Simulation summary

PBEsol on HSE06 geometries gives the sulfur-tin pair (SO–SnSi) in low quartz (silicon dioxide) (charge -1, spin 1/2, about C1 symmetry, nucleus: S with 1 Si at 2.04 Å and 1 Sn at 2.49 Å, part of the defect, 2.49 Å from the atom with the most spin) (remark: the isotropic part lacks core polarization) an isotropic ³³S hyperfine constant of 38.1 MHz and a dipolar part T of the ³³S hyperfine tensor (A∥ = A_iso + 2T) of 30.2 MHz. DFT-HSE06 gives the sulfur-strontium pair (SO–SrHf) in monoclinic hafnium dioxide (charge +1, spin 1/2, on the O site with 3 Hf at a mean 2.08 Å, about C1 symmetry, nucleus: S with 2 O at 1.66 to 2.03 Å, 3 Hf at 2.49 to 3.31 Å and 1 Sr at 2.74 Å, part of the defect and with the most spin) (remark: this charge is never the stable one; the isotropic part lacks core polarization) an isotropic ³³S hyperfine constant of 208 MHz and a dipolar part T of the ³³S hyperfine tensor (A∥ = A_iso + 2T) of 51.7 MHz. PBEsol on HSE06 geometries gives the sulfur-sulfur pair (SC–SC) in 4H-carborundum (4H polytype, charge +1, spin 1/2, on the hexagonal site of C and the quasi-cubic site of C, about Cs symmetry, nucleus: S with 4 Si at 2.17 to 2.55 Å, part of the defect, 3.36 Å from the atom with the most spin) (remark: the isotropic part lacks core polarization) an isotropic ³³S hyperfine constant of 4.93 MHz and a dipolar part T of the ³³S hyperfine tensor (A∥ = A_iso + 2T) of 0.12 MHz. DFT-HSE06 predicts that the manganese-sulfur pair (MnGa–SN) in wurtzite gallium(III) nitride (charge 0, spin 5/2, about Cs symmetry, nucleus: S with 3 Ga at 2.23 to 2.25 Å and 1 Mn at 2.33 Å, part of the defect, 2.33 Å from the atom with the most spin) (remark: the isotropic part lacks core polarization) has an isotropic ³³S hyperfine constant of 5.98 MHz and a dipolar part T of the ³³S hyperfine tensor (A∥ = A_iso + 2T) of 0.69 MHz. DD-PBE0 on HSE06 geometries gives a sulfur substitutional on oxygen (SO) in wurtzite zinc(II) oxide [P63mc] (charge +1, spin 1/2, about C1 symmetry, nucleus: S with 4 Zn at 2.26 to 2.28 Å, part of the defect and with the most spin) (remark: this charge is never the stable one; not fully relaxed; probably depends on the cell's size; sensitive to the k-mesh; the isotropic part lacks core polarization) an isotropic ³³S hyperfine constant of 3.42 MHz and a dipolar part T of the ³³S hyperfine tensor (A∥ = A_iso + 2T) of 30.2 MHz.